r2SCAN on HSE06 geometries gives Cd on Ga's site next to Cd on Ga's site in wurtzite GaN (P63mc) (charge -1, spin 1/2, about Cs symmetry, nucleus: Ga with 4 N at 1.92 to 1.96 Å, 4.59 Å from the atom with the most spin, mean of 2 alike) (remark: the isotropic part lacks core polarization; in a test radical the isotropic part was over 25% off the all-electron value) an isotropic ⁶⁹Ga hyperfine coupling a of -22.6 MHz and an axial ⁶⁹Ga hyperfine coupling b (A∥ = a + 2b) of 0.81 MHz.